Calculated properties

1. bare Mo(110), Cl atom (bonded to 3 Mo of the surface; one of 2 alike) of reacted SiH2Cl2 (split into SiH2 (on Mo) and 2 × Cl (on Mo)), coverage 0.89 per nm²: RPBE ΔSCF on r²SCAN+rVV10 geometries (remark: its lab check passed, but had no case like this; other products may be lower) Fermi-referenced Cl 2p3/2 XPS binding energy calibrated to a single measured peak 199.38 eV
2. pristine surface of amorphous InGaZnO4, Cl atom (bonded to Mo, and to In of the surface) of intact adsorbed MoO2Cl2, adsorbed at an areal density of 0.86/nm²: r²SCAN ΔSCF on r²SCAN+rVV10 geometries (remark: its lab check passed, but had no case like this; one small patch, and a learned potential made the glass; partly dissociated, with a bond stretched by over 18%; at best metastable, as a reacted form is lower) binding energy E_b of the chlorine 2p3/2 level with respect to the vacuum level of the surface without adsorbates (calibrated to one measured line) 204.86 eV
3. clean (100) surface of TiN, Cl atom (bonded to Ti of the surface) of reacted ClF3 (split into Cl (on Ti) and 3 × F (on Ti)), adsorbed at an areal density of 0.86/nm²: RPBE ΔSCF on r²SCAN+rVV10 geometries (remark: its lab check passed, but had no case like this; other products may be lower) Fermi-referenced Cl 2p3/2 XPS binding energy calibrated to a single measured peak 197.94 eV
4. clean (110) surface of RuAl, Cl atom (in BCl2; bonded to B, and to Ru of the surface; one of 2 alike) of reacted BCl3 (split into BCl2 (on Ru) and Cl (on Al and Ru)), adsorbed at an areal density of 1.00/nm²: RPBE ΔSCF on r²SCAN+rVV10 geometries (remark: its lab check passed, but had no case like this; other products may be lower) Fermi-referenced Cl 2p3/2 XPS binding energy calibrated to a single measured peak 199.23 eV
5. bare Si(100), with buckled dimers (p(2×2)), Cl atom (bonded to Si, and to Si of the surface) of intact adsorbed SiMe2Cl2, coverage 0.85 per nm²: PBEsol ΔSCF on r²SCAN+rVV10 geometries (remark: its lab check passed, but had no case like this; at best metastable, as a reacted form is lower) binding energy E_b of the chlorine 2p3/2 level with respect to the vacuum level of the surface without adsorbates (calibrated to one measured line) 205.39 eV
6. hydroxylated m-HfO2(-111) with terminal and bridging OH coverages of 2.3 and 2.3 nm⁻², Cl atom (bonded to Zr, and to 2 Hf of the surface) of intact adsorbed ZrCl4, adsorbed at an areal density of 0.76/nm²: r²SCAN ΔSCF on r²SCAN+rVV10 geometries (remark: its lab check passed, but had no case like this; at best metastable, as a reacted form is lower; a bond of the surface opens) binding energy E_b of the chlorine 2p3/2 level with respect to the vacuum level of the surface without adsorbates (calibrated to one measured line) 203.54 eV
7. zinc-blende ZnS(110), with one H2S for each top Zn, a third of them split into SH and H, Cl atom (in Cl3Hf; bonded to Hf; one of 3 alike) of the adsorbed product of the step S-H* + HfCl4 → S-HfCl3* + HCl, adsorbed at an areal density of 0.82/nm²: HSE06 ΔSCF on r²SCAN+rVV10 geometries (remark: its lab check passed, but had no case like this; the surface is metastable, as it has a lower form; the product may have lower forms) binding energy E_b of the chlorine 2p3/2 level with respect to the vacuum level of the surface without adsorbates (calibrated to one measured line) 203.39 eV
8. bare Cu(111) slab, Cl atom (bonded to 3 Cu of the surface) of reacted Si(nPr)Cl3 (split into C3H7Cl2Si (on Cu) and Cl (on Cu)), adsorbed at an areal density of 1.14/nm²: RPBE ΔSCF on r²SCAN+rVV10 geometries (remark: its lab check passed, but had no case like this; other products may be lower) Fermi-referenced Cl 2p3/2 XPS binding energy calibrated to a single measured peak 198.36 eV
9. bare W(110) slab, Cl atom (in ClSi; bonded to Si) of the adsorbed product of the step SiH2Cl2 → SiH2Cl* + Cl*, adsorbed at an areal density of 0.88/nm²: r²SCAN ΔSCF on r²SCAN+rVV10 geometries (remark: its lab check passed, but had no case like this; the product may have lower forms) Fermi-referenced Cl 2p3/2 XPS binding energy calibrated to a single measured peak 199.42 eV
10. CoSi2(111) without adsorbates, its outer trilayer consisting of one Co plane between two Si planes, Cl atom (in Cl2Si; bonded to Si; one of 2 alike) of reacted SiCl4 (split into Cl2Si (on Co) and 2 × Cl (on Co and Si)), adsorbed at an areal density of 0.91/nm²: PBEsol ΔSCF on r²SCAN+rVV10 geometries (remark: its lab check passed, but had no case like this; other products may be lower) Fermi-referenced Cl 2p3/2 XPS binding energy calibrated to a single measured peak 199.25 eV
11. bare Al(111) slab, Cl atom (in Cl4Mo; bonded to Mo, and to Al of the surface; one of 2 alike) of the adsorbed product of the step MoCl5 → MoCl4* + Cl*, adsorbed at an areal density of 0.91/nm²: RPBE ΔSCF on r²SCAN+rVV10 geometries (remark: its lab check passed, but had no case like this; the product may have lower forms) Fermi-referenced Cl 2p3/2 XPS binding energy calibrated to a single measured peak 198.94 eV
12. gaseous aluminium trichloride dimer (Al2Cl6), Cl atom (bonded to 2 Al; one of 2 alike), gas phase, single molecule: PBEsol ΔSCF on r²SCAN+rVV10 geometries (remark: its lab check passed, but lacked some of these elements) Cl 2p3/2 core-electron binding energy (CEBE) relative to vacuum after calibration to a single measured line 207.45 eV, Cl 2p3/2 binding energy shift relative to Cl bonded to H in gas-phase HCl 0.06 eV
13. OH-terminated m-ZrO2(001) (7.5 bridging OH nm⁻²), Cl atom (in ClMoO2; bonded to Mo; accepting an H bond from O) of the adsorbed product of the step O-H* + MoO2Cl2 → O-MoO2Cl* + HCl, adsorbed at an areal density of 0.93/nm²: PBEsol ΔSCF on r²SCAN+rVV10 geometries (remark: its lab check passed, but had no case like this; the product may have lower forms) binding energy E_b of the chlorine 2p3/2 level with respect to the vacuum level of the surface without adsorbates (calibrated to one measured line) 203.53 eV
14. Ir(111), with a quarter layer of O in fcc hollows (2×2), Cl atom (bonded to Zr; one of 2 alike) of intact adsorbed ZrCl4, coverage 0.98 per nm²: r²SCAN ΔSCF on r²SCAN+rVV10 geometries (remark: its lab check passed, but had no case like this) Fermi-referenced Cl 2p3/2 XPS binding energy calibrated to a single measured peak 197.86 eV
15. SiO2 (amorphous, dried, strained and exposed Si, free OH: 1.4/nm²), Cl atom (in Cl5Ta; bonded to Ta; Cl-Ta 2.26 Å) of reacted TaCl5 (inserted into a surface Si-O bond), adsorbed at an areal density of 0.69/nm²: PBEsol ΔSCF on r²SCAN+rVV10 geometries (remark: its lab check passed, but had no case like this; one small patch, and a learned potential made the glass; the surface is metastable, as it has a lower form; other products may be lower) binding energy E_b of the chlorine 2p3/2 level with respect to the vacuum level of the surface without adsorbates (calibrated to one measured line) 205.23 eV
16. bare (0001) face of beta-Si3N4, Cl atom (bonded to Si, and to Si of the surface; Cl-Si 2.20 Å, Cl-surface Si 2.26 Å; one of 2 alike) of intact adsorbed SiCl4, adsorbed at an areal density of 0.67/nm²: PBEsol ΔSCF on r²SCAN+rVV10 geometries (remark: its lab check passed, but had no case like this; the surface is metastable, as it has a lower form; at best metastable, as a reacted form is lower) binding energy E_b of the chlorine 2p3/2 level with respect to the vacuum level of the surface without adsorbates (calibrated to one measured line) 206.55 eV